With r2SCAN+rVV10, we obtain for a shorted metal-ferroelectric-metal structure of Pca2_1 HfO₂(001) with W(110) as top and bottom electrodes (8 cation planes thick, bcc W strained to fit the film, abrupt single-domain model, polarization counted from cubic fluorite, with 1/2 O added for each outermost cation at its top interface, polarized away from the top interface, planes counted from the interface that the polarization points away from) (remark: not checked against measurements) a layer-resolved out-of-plane cation–anion polar shift (cation layer 7) of 0.31 Å.
Calculations on a wurtzite Al₀.₆₇Sc₀.₃₃N(0001) capacitor with short-circuited Al(111) electrodes (8 cation planes thick, ordered alloy with zigzag chains of the rarer cation, fcc Al strained to fit the film, abrupt single-domain model, polarized from bottom to top, with one N vacancy in the layer of cation plane 2 from the bottom, one per 55 Å², neutral cell, planes counted from the interface that the polarization points away from) with r2SCAN+rVV10 (remark: not checked against measurements; an electrode reconstructed) yield a layer-resolved out-of-plane cation–anion polar shift (cation layer 7) of 0.51 Å and a layer-resolved out-of-plane cation–anion polar shift (cation layer 8) of 0.56 Å.
Calculations on a hexagonal wurtzite Ga₀.₆₇Sc₀.₃₃N(0001) slab between the Al-terminated (001) surfaces of two NiAl electrodes shorted together (thickness 8 cation planes, zigzag-chain ordered alloy (minority cation), CsCl-type NiAl electrodes strained to the film's lattice, abrupt monodomain model, planes counted from the electrode P points away from) with r2SCAN+rVV10 (remark: not checked against measurements) yield a layer-resolved out-of-plane cation–anion polar shift (cation layer 7) of 0.60 Å and a layer-resolved out-of-plane cation–anion polar shift (cation layer 8) of 0.65 Å.
With r2SCAN+rVV10, we obtain for a shorted capacitor of wurtzite Al0.67Sc0.33N (0001) on Pt(111) and under Hf-ended HfN(111) (8 cation planes thick, ordered alloy with zigzag chains of the rarer cation, fcc Pt and rock-salt HfN strained to fit the film, abrupt single-domain model, polarized toward the top interface, planes counted from the interface that the polarization points away from) (remark: not checked against measurements) a layer-resolved out-of-plane cation–anion polar shift (cation layer 7) of 0.45 Å and a layer-resolved out-of-plane cation–anion polar shift (cation layer 8) of 0.41 Å.
With r2SCAN+rVV10, we obtain for a wurtzite Al₀.₆₇Sc₀.₃₃N(0001) capacitor with short-circuited Pt(111) electrodes (8 cation planes thick, ordered alloy with zigzag chains of the rarer cation, fcc Pt strained to fit the film, abrupt single-domain model, with W in place of the metal of the electrode's first plane at its top interface, polarized away from the top interface, planes counted from the interface that the polarization points away from) (remark: not checked against measurements) a layer-resolved out-of-plane cation–anion polar shift (cation layer 7) of 0.55 Å and a layer-resolved out-of-plane cation–anion polar shift (cation layer 8) of 0.60 Å.
With r2SCAN+rVV10, we obtain for a wurtzite-structured Al₀.₆₇Sc₀.₃₃N(0001) thin film with ruthenium (0001) top and bottom electrodes shorted together (8 cation planes thick, ordered alloy with zigzag chains of the rarer cation, hcp Ru strained to fit the film, abrupt single-domain model, with 2/3 N added for each outermost cation at its top interface, polarized toward the top interface, planes counted from the interface that the polarization points away from) (remark: not checked against measurements) a layer-resolved out-of-plane cation–anion polar shift (cation layer 7) of 0.52 Å and a layer-resolved out-of-plane cation–anion polar shift (cation layer 8) of 0.56 Å.